Computed values

We ran binary-encounter-Bethe (BEB) theory on G0W0 levels//ωB97X-D3(BJ) on gaseous LaCl2Br (name: bromodichlorolanthanum) (remark: not checked against measurements) and found that its peak total electron-impact ionization cross section is 16.8 Å² and its electron energy at the peak of the ionization cross section is 64 eV.
We ran G0W0@ωB97X-D3(BJ)//ωB97X-D3(BJ) on gaseous Pd(NH2)(hfac) (name: amido(hexafluoroacetylacetonato)palladium) (remark: not checked against measurements) and found that its binding energy of occupied level 7 (counted from the highest, with levels of like energy grouped) is 12.7 eV, its binding energy of occupied level 8 (counted from the highest, with levels of like energy grouped) is 14.5 eV, its binding energy of occupied level 9 (counted from the highest, with levels of like energy grouped) is 14.5 eV, its binding energy of occupied level 10 (counted from the highest, with levels of like energy grouped) is 15.0 eV, its binding energy of occupied level 11 (counted from the highest, with levels of like energy grouped) is 15.4 eV and its binding energy of occupied level 12 (counted from the highest, with levels of like energy grouped) is 15.6 eV.
We ran HSE06 on r2SCAN geometries on a Zn atom (bonded to 4 O; 3.25 Å from the defect) at an O vacancy holding one H (charge +1; as H on metal; the missing O was bonded to 1 Ga and 3 Zn; nearest metals Zn at 1.7 Å, Zn at 2.3 Å, Zn at 2.5 Å, Zn at 2.6 Å and Ga at 3.3 Å) in non-crystalline Ga-Zn oxide of metal composition Ga:Zn = 1:2 (remark: such values missed their lab check; a learned potential made the glass; includes a lasting rearrangement of the glass) and found that its quadrupole coupling C_Q of ⁶⁷Zn is -14.5 MHz.
We ran r2SCAN+rVV10//rev-vdW-DF2 on the reaction Ru(Me-amd)2(CO)2* → Ru(CH3NC(CH3)NCH2)(Me-amd)(CO)2* + H* on Ru/Si-terminated CsCl-type RuSi(110) (Me-amd: N,N'-dimethylacetamidinate) (remark: this method puts whole depositions too far uphill) and found that its reaction energy (each species adsorbed separately) is -1.49 eV.
We ran DFT (r2SCAN) on an O atom (bonded to 3 In and 1 Ga; 3.74 Å from the defect) at an O vacancy (charge +2; the missing O was bonded to 2 In and 1 Ga; nearest metals Ga at 2.2 Å, In at 2.5 Å, Ga at 2.5 Å, In at 2.9 Å and In at 3.5 Å) in non-crystalline In-Ga oxide of metal composition In:Ga = 1:2 (remark: not checked against measurements; a learned potential made the glass; without the cell's charged background, about 0.2 eV higher per unit of positive charge; with the core hole its sign may differ) and found that its initial-state O 1s binding-energy shift (relative to its element's mean in the defect-free film) is -0.58 eV and its initial-state O 1s binding-energy shift (relative to the same atom without the defect) is -0.30 eV.
When an O atom (bonded to 1 In and 2 Zn at 1.96 to 2.01 Å) in amorphous mixed oxide of indium, gallium and zinc in the atomic proportions 3:1:1 (quenched sample no. 7, free of defects) is calculated with HSE06 on r2SCAN geometries (remark: such values missed their lab check; a learned potential made the glass), the quadrupole coupling C_Q of ¹⁷O is 5.69 MHz.
When the reaction SnH3* + F* + SiH4(g) → SnH4* + SiH3F(g) at a top Sn atom (originally bonded to 6 F) on SnF$_{4}$(001) (1.65 nm² surface cell) is calculated with r2SCAN+rVV10 (remark: not checked against measurements; a state may be metastable), the reaction energy of the ligand's uptake is 0.12 eV.
When the phosphorus-manganese pair ($\mathrm{P_{N}}$–$\mathrm{Mn_{Ga}}$) in wurtzite GaN (P6$_{3}$mc, No. 186) (Q = +1, S = 3/2, point group ~Cs) is calculated with PBEsol on HSE06 geometries, the net spin on all the Ga atoms is 0.14 electrons, the net spin on all the Mn atoms is 2.68 electrons, the net spin on all the N atoms is 0.23 electrons and the net spin on all the P atoms is -0.06 electrons.
We ran HSE06 on r2SCAN geometries on a Ga atom (neighbours O at 1.88, 1.93, 1.93 and 1.94 Å; H at 1.68 Å; nearest metal Ga at 3.05 Å; 1.68 Å from the defect) at an O vacancy holding one H (charge -1; as H on metal; the missing O was bonded to 1 In, 2 Ga and 1 Zn; nearest metals Zn at 1.9 Å, Ga at 1.9 Å, In at 2.5 Å, Ga at 2.9 Å and Ga at 3.1 Å) in InGaZnO$_{4}$ in the amorphous phase (remark: such values missed their lab check; a learned potential made the glass; it may ionize in a larger cell; metals trap two of the electrons, and in HSE06 such forms are almost never as stable as charge +1; includes a lasting rearrangement of the glass) and found that its quadrupole coupling C_Q of ⁷¹Ga is 17.0 MHz and its field-gradient asymmetry η is 0.03.
When an O atom (neighbours Ga at 1.89 Å (which has 4 O), Ga at 1.97 Å (4 O), In at 2.23 Å (6 O), In at 2.43 Å (5 O); 3.97 Å from the defect) at an O vacancy (charge +2; the missing O was bonded to 2 In and 2 Ga; nearest metals Ga at 2.0 Å, Ga at 2.1 Å, In at 2.6 Å, In at 2.7 Å and In at 3.6 Å) in non-crystalline In-Ga oxide of metal composition In:Ga = 3:1 (broadening of 1 eV, energy axis shifted so the ZnO peak matches experiment) is calculated with r2SCAN with a full core hole (remark: not checked against measurements; a learned potential made the glass), the peak cross-section of the O K-edge absorption (1st of 2 peaks) is 1.37 Mb and the peak cross-section of the O K-edge absorption (2nd of 2 peaks) is 0.67 Mb.
When an In atom (bonded to 6 O; to 5 O without the defect; 2.80 Å from the defect) at interstitial H (charge -1; as a hydroxyl; nearest metals Ga at 2.5 Å, In at 2.7 Å, In at 2.8 Å, In at 3.0 Å and In at 3.1 Å) in non-crystalline In-Ga oxide of metal composition In:Ga = 2:1 is calculated with DFT (r2SCAN) (remark: not checked against measurements; a learned potential made the glass; it may ionize in a larger cell; metals trap two of the electrons, and in HSE06 such forms are almost never as stable as charge +1; includes a lasting rearrangement of the glass; without the cell's charged background, about 0.2 eV higher per unit of positive charge; with the core hole its sign may differ), the initial-state In 1s binding-energy shift (relative to its element's mean in the defect-free film) is -0.10 eV and the initial-state In 1s binding-energy shift (relative to the same atom without the defect) is -0.01 eV.
When Ir on In's site in zinc-blende InSb (F-43m) is calculated with hybrid DFT (HSE06) (remark: this method missed its lab check), the highest stable charge is 1 e and the lowest stable charge is 0.00 e.
We ran DFT (r2SCAN) on a single interstitial Ag atom in a-GeSe$_{2}$ (charge state -1, averaged over the lowest-energy site in each cell) (remark: this method missed its lab check; a learned potential made the glass; the guest binds to a flaw of the glass in some cells) and found that its distance from Ag to its nearest atom is 2.57 Å.
We ran DD-RSH-CAM on a platinum atom occupying an aluminum lattice site ($\mathrm{Pt_{Al}}$) in ordered Ga$_{0.75}$Al$_{0.25}$P (P-43m, No. 215) (chemically ordered alloy) (remark: spin-orbit coupling matters here, and is left out; less sure for a partly filled d or f shell; a charge may not be stable) and found that its transition level above valence band (-2/-3) is 2.30 eV and its transition level below conduction band (-2/-3) is 0.07 eV.
We ran harmonic transition-state theory on r2SCAN+rVV10//rev-vdW-DF2 on Mo((CH$_{3}$)$_{3}$CN)2(N(CH$_{3}$)$_{2}$)2* → Mo((CH$_{3}$)$_{3}$CN)2(CH$_{3}$NCH$_{2}$)(N(CH$_{3}$)$_{2}$)* + H* on Mo(110) at an Si precoverage of 14.3 nm⁻² (surface cell area 1.75 nm²) (remark: the same calculation in rev-vdW-DF2 missed its lab check on clean surfaces' barriers; an adsorbed state may be short-lived) and found that its log10 of the forward rate constant in s⁻¹ (200 °C) is -4.1, its log10 of the forward rate constant in s⁻¹ (300 °C) is -1.1 and its log10 of the forward rate constant in s⁻¹ (400 °C) is 1.0.
We ran r2SCAN+rVV10 on polar o-HfO$_{2}$ with 6.25% of the cations replaced by Sn ((111) layer under equibiaxial strain of 0%, one Hf$_{30}$Sn$_{2}$O$_{64}$ special quasi-random cell, domain-wall-free polarization reversal through the tetragonal phase) (remark: not checked against measurements) and found that its switching barrier is 82.5 meV per formula unit, its energy of the reversed state relative to the start, with the dopants left in place is 0.6 meV per formula unit, its spontaneous polarization (half the charge switched along c) is 52.5 μC/cm² and its spontaneous polarization (normal to the film) is 30.6 μC/cm².
We ran ωB97M-V/SMD//B3LYP-D4 on the aqueous cleavage of the Si-As bond of SiH2(OH)-AsH2 (a cluster model of arsenic-doped silicon) by water (helped by H3PO4) (1 M etchant, +3 explicit H2O, direct reaction, no adduct formed) (remark: this method missed its lab check) and found that its Gibbs energy of the reactant complex relative to the separated reactants (25 °C) is 21.8 kJ/mol, its Gibbs energy of the first transition state relative to the separated reactants (H transfer, 25 °C) is 83.4 kJ/mol, its Gibbs energy of the intermediate relative to the separated reactants (with the bond whole, 25 °C) is 67.9 kJ/mol, its Gibbs energy of the second transition state relative to the separated reactants (Si-O forms, Si-As breaks and H transfer, 25 °C) is 69.6 kJ/mol and its Gibbs energy of the product complex relative to the separated reactants (25 °C) is -44.3 kJ/mol.
We ran DFT (r2SCAN) on polar orthorhombic (Pca21) ZrO2 with Sc on 6.25% of the cation sites and W on 3.12% of the cation sites (stress-free, one quasi-random Zr29Sc2WO64 cell) (remark: not checked against measurements) and found that its mean optical permittivity is 5.08.
When hafnium diffusing through bulk copper is calculated with DFT (r2SCAN) (remark: this method missed its lab check), the energy of the substitutional Hf above the most stable state of Hf there is 0.00 eV and the energy of the pair of substitutional Hf and a vacancy on Cu sites above the most stable state of Hf there is 0.95 eV.
We ran DD-r2SCAN on Ba on Hf's site next to F on O's site in monoclinic HfO2 (P21/c) (on the O site with 3 Hf neighbours at a mean 2.08 Å, net spin 1 μB at charge 0 and 0 μB at charge -1) (remark: one charge is never the lowest (negative U); such barriers missed their lab check, and real ones can be far lower) and found that its classical capture barrier from the configuration-coordinate curves (electron capture at charge 0) is 1.30 eV and its Marcus capture barrier (electron capture at charge 0) is 1.75 eV.
When the hydrogen-iron pair ($\mathrm{H_{i}}$–$\mathrm{Fe_{Ga}}$) in monoclinic Ga$_{2}$O$_{3}$ (charge 0, spin 2, on the Ga site with 6 O at a mean 2.00 Å, about C1 symmetry, nucleus: H with 1 O at 0.99 Å, part of the defect, 3.01 Å from the atom with the most spin) is calculated with PBEsol on HSE06 geometries, the isotropic ¹H hyperfine coupling a is 1.67 MHz, the axial ¹H hyperfine coupling b (A∥ = a + 2b) is 2.91 MHz and the net spin on the atom (in its Voronoi cell) is 0.005 electrons.
When SiH$_{3}$N(CH$_{3}$)$_{2}$* → SiH$_{2}$N(CH$_{3}$)$_{2}$* + H* on W-precovered, Si-terminated tetragonal WSi$_{2}$(112) (18.5 W/nm²) (surface cell area 1.24 nm²) is calculated with harmonic transition-state theory on r2SCAN+rVV10//rev-vdW-DF2 (remark: the same calculation in rev-vdW-DF2 missed its lab check on clean surfaces' barriers; a pose with a barely broken bond is lower; an adsorbed state may be short-lived; it may split as it lands; the saddle has no imaginary mode on a rigid slab; the layer is metastable; may be too fast, as any rise to the separated fragments isn't counted), the log10 of the forward rate constant in s⁻¹ (200 °C) is 11.3, the log10 of the forward rate constant in s⁻¹ (300 °C) is 11.6 and the log10 of the forward rate constant in s⁻¹ (400 °C) is 11.8.
When surface-bound CH$_{2}$CCH$_{2}$ on aluminum-terminated NiAl(100) is calculated with r2SCAN+rVV10//rev-vdW-DF2 (remark: the same calculation in rev-vdW-DF2 missed its lab check), the adsorption energy (negative if bound) is -3.07 eV and the formation energy (against CH4(g) and H2(g)) is 2.13 eV.
We ran ωB97M-V/SMD//B3LYP-D4 on the wet-etch step in which aqueous F⁻ together with NH$_{4}$⁺ breaks the Si-N bond of Si(CH$_{3}$)(OH)$_{2}$-NHSiH$_{3}$ (cluster model for SiCN) (extra explicit H2O: 3, etchant: 1 mol/L, preassociated, mechanism: associative) (remark: this method missed its lab check; ωB97M-V's Si-N barriers are far below those from measured etch rates) and found that its Gibbs energy barrier at 25 °C (largest rise from the reactants or any minimum reached first) is 59.6 kJ/mol and its log10 of the Eyring rate per bond in s⁻¹ (25 °C, 1 mol/L of preassociated etchant) is 2.4.